Calculated properties

| formula | symmetry | theory | E_surf [J/m²] |
|---|---|---|---|
| ZnMn3O4(010) | No. 25 | r²SCAN+U | 1.1 |